Simulation summary

- TaSbO$_{5}$ [I4mm]: HSE06 calculated smallest valence-to-conduction band gap at the same k-point 3.790 eV
- ordered Sc$_{0.5}$In$_{0.5}$N [P3m1], -1.5% biaxial strain in the (0001) plane: WC calculated smallest valence-to-conduction band gap at the same k-point 1.447 eV